Computed values

compound & space group & system & theory & remark & result & observed \\
\hline
barium lanthanum palladium arsenide BaLaPd2As2 & P-3m1 & neutral Pd vacancy defect, 24-atom supercell & MS-B86bl & - & average DOS within approximately ±0.4 eV of the Fermi level 0.336 states/eV per atom & - \\
B2 RuTi & Pm-3m & Pb substitutional on Ru, dopant: Pb, 6.25% & HSE06 & - & average DOS within approximately ±0.4 eV of the Fermi level 0.226 states/eV per atom & - \\
Ca2Au3Zn4Al intermetallic & P-4m2 & neutral antisite Al on the Au sublattice (5-fold site), 30-atom supercell & HSE06 & - & average DOS within approximately ±0.4 eV of the Fermi level 0.357 states/eV per atom & - \\
Al5As3GaN3 & P1 & neutral N vacancy defect (site 1 of 3), 24-atom supercell & SCAN+rVV10 & - & average DOS within approximately ±0.4 eV of the Fermi level 0.125 states/eV per atom & - \\
Ti5TaC5 & P-1 & - & SCAN+rVV10 & - & average DOS within approximately ±0.4 eV of the Fermi level 0.343 states/eV per atom & - \\
palladium silver silicide Pd5AgSi & P4/mmm & Pb substitutional on Ag, substitution level 1/4 & rev-vdW-DF2 & - & average DOS within approximately ±0.4 eV of the Fermi level 0.499 states/eV per atom & - \\
Ti5CuNi2 intermetallic & I4/mmm & - & mBEEF & doubtful: the average over energy may be far from the value at the Fermi level itself, and can even change the other way & average DOS within approximately ±0.4 eV of the Fermi level 1.453 states/eV per atom & - \\
Sb3Se2 & R-3m & Te substitutional on Se, substitution level 1/14 & r2SCAN+rVV10 & - & average DOS within approximately ±0.4 eV of the Fermi level 0.482 states/eV per atom & - \\
tantalum aluminum carbide Ta4AlC3 & P63/mmc & Au substitutional on Ta (6-fold site), dopant: Au, 3.12% & PBEsol & - & average DOS within approximately ±0.4 eV of the Fermi level 0.289 states/eV per atom & - \\
tungsten oxide W3O8 & P2/c & Nb substitutional on W (site 1 of 2), substitution level 1/12 & vdW-DF-cx & - & average DOS within approximately ±0.4 eV of the Fermi level 0.402 states/eV per atom & - \\
ScHf2Al9 & P4/mmm & - & MVS & - & average DOS within approximately ±0.4 eV of the Fermi level 0.336 states/eV per atom & - \\
L10 FeNi & P4/mmm & - & TM & - & average DOS within approximately ±0.4 eV of the Fermi level 0.693 states/eV per atom; spin polarization near the Fermi level -45.84 %; largest local spin magnetic moment μ_spin 2.684 μ_B & Fe0.5Ni0.5 (alloy, Fm-3m): ordered moment = 2.6 μB (for Fe, neutron diffraction and magnetometry) \\
barium gold zinc germanide BaAuZn2Ge & I4mm & neutral Zn vacancy defect, 25-atom supercell & HSE12 & - & average DOS within approximately ±0.4 eV of the Fermi level 0.282 states/eV per atom & - \\
zirconium titanium vanadium nitride Zr2TiV3N8 & Cm & - & HSE06 & - & average DOS within approximately ±0.4 eV of the Fermi level 0.094 states/eV per atom & - \\
BaRh2Zn2 & I4/mmm & La substituting for Ba, 1 in 5 & optB88-vdW & - & average DOS within approximately ±0.4 eV of the Fermi level 0.437 states/eV per atom & - \\
SrLaIr intermetallic & P3m1 & neutral Ir vacancy defect, 27-atom supercell & HSE06 & - & average DOS within approximately ±0.4 eV of the Fermi level 0.496 states/eV per atom & - \\
La2ScPt4Al3 & C222 & - & BEEF-vdW & - & average DOS within approximately ±0.4 eV of the Fermi level 0.752 states/eV per atom & - \\
GeS & Amm2 & neutral Ge vacancy (4-fold site), 24-atom cell & rVV10 & - & average DOS within approximately ±0.4 eV of the Fermi level 0.333 states/eV per atom & - \\
CaFe2Si2 & I4/mmm & - & r2SCAN & - & average DOS within approximately ±0.4 eV of the Fermi level 0.508 states/eV per atom; spin polarization near the Fermi level 13.32 %; largest local spin magnetic moment μ_spin 2.261 μ_B & - \\
hafnium cadmium silicide Hf5CdSi4 & P4/m & mid pair & r2SCAN & - & average DOS within approximately ±0.4 eV of the Fermi level 0.385 states/eV per atom & - \\
calcium nickel nitride CaNiN & P42/mmc & C substitutional on N, substitution level 1/8 & LDA & - & average DOS within approximately ±0.4 eV of the Fermi level 0.462 states/eV per atom & - \\
LaAl & Cmcm & Cd substituting for Al (4-fold site), 6.25% Cd & PBEsol & - & average DOS within approximately ±0.4 eV of the Fermi level 0.702 states/eV per atom & - \\
La4AgAl intermetallic & P4/mmm & neutral antisite Al on the La sublattice (next to 4 Ag, 1 Al and 9 La), 24-atom supercell & PBEsol & - & average DOS within approximately ±0.4 eV of the Fermi level 1.097 states/eV per atom & - \\
Al2C3N3Ti8 & P3m1 & O substitutional on N (site 2 of 3), dopant: O, 16.7% & PBEsol & - & average DOS within approximately ±0.4 eV of the Fermi level 0.406 states/eV per atom & - \\
titanium phosphide Ti5P3 & P63/mcm & neutral P vacancy defect, 32-atom supercell & HSE06 & - & average DOS within approximately ±0.4 eV of the Fermi level 0.570 states/eV per atom & - \\
Ca3Pd4Al4 intermetallic & I-42m & - & PBEsol & - & average DOS within approximately ±0.4 eV of the Fermi level 0.480 states/eV per atom & - \\
PtPd9Zn2 intermetallic & P4/mmm & Ag substitutional on Pd (site 1 of 4), substitution level 1/36 & r2SCAN+SOC & - & average DOS within approximately ±0.4 eV of the Fermi level 0.970 states/eV per atom & - \\
Ca2HfZr3Ir4 intermetallic & C222 & - & BEEF-vdW & - & average DOS within approximately ±0.4 eV of the Fermi level 0.656 states/eV per atom; ΔE_mix vs. I4/mmm CaHf2Ir2 and I4/mmm CaZr2Ir2 0.699 meV per atom & - \\
La2AuIn8 intermetallic & P4/mmm & Ba substitutional on La, substitution level 1/8 & PBEsol & - & average DOS within approximately ±0.4 eV of the Fermi level 0.449 states/eV per atom & - \\
platinum sulfide Pt2S3 & R-3m & Rh substitutional on Pt (3-fold site), substitution level 1/12 & rVV10 & - & average DOS within approximately ±0.4 eV of the Fermi level 0.277 states/eV per atom & - \\
B20 AlPt & P213 & - & BEEF-vdW & - & average DOS within approximately ±0.4 eV of the Fermi level 0.245 states/eV per atom & - \\
titanium zinc indium oxide Ti4ZnInO2 & P-6m2 & Pb substitutional on Ti (site 1 of 2), substitution level 1/16 & BEEF-vdW & - & average DOS within approximately ±0.4 eV of the Fermi level 0.668 states/eV per atom & - \\